Computed values

formula & case & method & result \\
\hline
intermediate in the aqueous cleavage of the Si-H bond of Si(SiH3)(OH)2-H (a cluster model of silicon) by F⁻ with NH4⁺ & 3 further explicit waters, etchant at 1 mol/L, its parts already together, associative path; at this point: adduct & ωB97M-V/SMD//B3LYP-D4 & Si-H Wiberg bond order (bond to the leaving group) 0.85; intrinsic atomic orbital charge on the central Si 1.27 e; intrinsic atomic orbital charge on the leaving H -0.23 e; Si-F Wiberg bond order (new bond) 0.37 \\
intermediate in the aqueous cleavage of the Si-H bond of Si(SiH3)3-H (a cluster model of silicon) by F⁻ & 2 further explicit waters, etchant at 1 mol/L, associative path; at this point: adduct & ωB97M-V/SMD//B3LYP-D4 & Si-H Wiberg bond order (bond to the leaving group) 0.74; intrinsic atomic orbital charge on the central Si 0.25 e; intrinsic atomic orbital charge on the leaving H -0.28 e; Si-F Wiberg bond order (new bond) 0.25 \\
the first transition state in the aqueous oxidation of the Si-H bond of Si(SiH3)2F-H (a cluster model of silicon) by peracetic acid with HF & 3 further explicit waters, etchant at 1 mol/L, its parts already together, multistep oxidation; at this point: Si-O forms and H transfer & ωB97M-V/SMD//B3LYP-D4 & Si-H Wiberg bond order (bond to the leaving group) 0.90; intrinsic atomic orbital charge on the central Si 0.73 e; intrinsic atomic orbital charge on the leaving H -0.16 e; Si-O Wiberg bond order (forming bond) 0.25 \\
transition state in the aqueous cleavage of the Si-H bond of Si(SiH3)3-H (a cluster model of silicon) by water & 1 further explicit water, in pure water, direct path with no adduct; at this point: Si-O forms, Si-H breaks and 2 H transfers & ωB97M-V/SMD//B3LYP-D4 & Si-H Wiberg bond order (bond to the leaving group) 0.45; intrinsic atomic orbital charge on the central Si 0.46 e; intrinsic atomic orbital charge on the leaving H -0.31 e; Si-O Wiberg bond order (forming bond) 0.59 \\